compound; symmetry; case; functional; remark; result
HgP2 (11-20); P63/mmc, no. 194; d_slab = 9.9 Å; r²SCAN; -; work function 5.07 eV
chalcopyrite CuGaTe2; I-42d; Cr substituting for Cu, 1 in 10; GGA-PBEsol; -; "total magnetic moment per cell 5 μB; maximum local spin moment 3.859 μB"
Rb4Cd4O2Se3S; P1, no. 1; -; r²SCAN; -; electron effective mass m* 0.24 m_0
rhombohedral scandium fluoride; R-3c, no. 167; neutral fluorine self-interstitial (F_i), supercell of 32 atoms, under scandium-rich conditions; HSE; doubtful: it includes the strain energy of another functional's geometry; E_f 6.67 eV
Mg6Si2N; Fm-3m, no. 225; -; r²SCAN+rVV10; -; D(E) averaged from about 0.4 eV below to about 0.4 eV above E_F 0.342 states/eV per atom
SrSn2Se3 (10-10); P-3m1, no. 164; d_slab = 7.4 Å; WC; -; E_vac − E_VBM 4.86 eV
La2AuAl6Ge4 (10-11); R-3m, no. 166; d_slab = 7.3 Å; r²SCAN; -; work function 3.46 eV
RbMg4Sb3; R-3m; neutral Sb vacancy (4-fold site), 32-atom cell; optB88-vdW; -; "computed largest gap near E_F 0.820 eV; computed energy gap between occupied and unoccupied states 0.000 eV"
ScZr2Co; -; slab model of the (100) surface, ~9 Å thick, indexed on the ordered crystal's axes, outermost Co replaced by Ir; HSE; -; work function 3.57 eV
BaRa3Te4; Pm-3m; -; GGA-PBEsol; -; total (electronic + ionic) dielectric constant 13.1
Au3Cu7; C2/m; (100) surface, 13.3 Å film; r²SCAN+SOC; -; work function 4.69 eV
Ag2Zn8Ga (100); C2/m, no. 12; d_slab = 6.7 Å; LDA; doubtful: it includes the strain energy of another functional's geometry; surface energy σ 1.10 J/m2
Sc3RhNi2Sn3 (10-10); P-62m, no. 189; d_slab = 6.3 Å; PET-OMat-S (machine-learned potential); -; surface energy σ 1.40 J/m2
silver gallium telluride (AgGaTe2); I-42d, no. 122; aluminum replacing silver (Al_Ag), 1/8 substitution; SevenNet-0 (machine-learned potential); -; substitutional energy -0.25 eV
Y2InAlN4; Pm; neutral In vacancy, 32-atom cell; mBEEF; -; "total magnetic moment per cell 3 μB; maximum local spin moment 0.521 μB"
Ge3Si2C; P3m1; -; r²SCAN+rVV10; -; D(E) averaged from about 0.4 eV below to about 0.4 eV above E_F 0.096 states/eV per atom
TaRuCo2 (100); I4/mmm, no. 139; d_slab = 5.5 Å; HISS; -; computed band gap E_g 0.00 eV
MgTaRu2; Fm-3m, no. 225; hafnium replacing tantalum (Hf_Ta), doped with 12.5% hafnium; LAK; -; D(E) averaged from about 0.4 eV below to about 0.4 eV above E_F 0.754 states/eV per atom
BaNiAuP (101); P4/nmm, no. 129; d_slab = 11.0 Å; r²SCAN; -; "mean nearest-neighbor separation 2.569 angstrom; slab thickness between the outermost nuclei 9.955 angstrom; shortest interatomic distance 2.152 angstrom"
InGa2Sb3 (010); C2221, no. 20; d_slab = 9.4 Å; PBEsol+D3(BJ); doubtful: it includes the strain energy of another functional's geometry; surface energy σ 0.77 J/m2
Ge4Si11C; Cm, no. 8; -; GGA-PBEsol; -; D(E) averaged from about 0.4 eV below to about 0.4 eV above E_F 0.078 states/eV per atom
MgHgZn4Te6; P3m1, no. 156; gold replacing magnesium (Au_Mg), 1/4 substitution; MS-B86bl; doubtful: the moment doesn't fit the electron count, so bands are partly filled on this k-mesh; "total magnetic moment per cell 0.554 μB; maximum local spin moment 0.075 μB"
Zr4RuRh (101); P4/mmm, no. 123; d_slab = 6.2 Å; r²SCAN; -; work function 2.91 eV
wolframite-type MgMoO4; P2/c; Ga substituting for Mo, 1 in 4; HSE; -; substitutional energy 7.56 eV
MgYPt2; Fm-3m, no. 225; -; GGA-PBEsol; -; bulk elastic modulus 121 GPa
In4Ga2SbP5; C2/m, no. 12; -; LDA; doubtful: it includes the strain energy of another functional's geometry; ΔH_f 0.01 eV per atom
InGaPAs; Pmm2, no. 25; -; HSE; -; computed band gap E_g 1.11 eV
HgGa4Sb4Se; R3m, no. 160; germanium replacing gallium (Ge_Ga) (site 4 of 4), 1/16 substitution; HSE; -; computed energy gap between occupied and unoccupied states 0.000 eV
Pb4AtI7; Cm, no. 8; -; rVV10; -; "shear modulus (VRH average) 7.09 GPa; E_VRH 18.64 GPa; highest zone-center phonon frequency of the computed cell 120.1 1/cm; mixing energy relative to PbAt2 and PbI2 in the P63mc structure 0.306 meV per atom; polycrystalline Poisson's ratio ν (Hill average) 0.314; direction-averaged hole mass m_h (harmonic mean) 0.605 m_0"
Na2CaBr4; C2/m; -; LDA; -; computed band gap E_g 3.90 eV
Au8Ag3Al2; Cmmm; (010) surface, 22.4 Å film; LDA; doubtful: it includes the strain energy of another functional's geometry; surface energy σ 1.51 J/m2
La2YLuO6; R3, no. 146; -; r²SCAN; -; "speed of sound (shear waves, polycrystal) 2.735 km s⁻¹; θ_D from the mean sound velocity 364.1 K"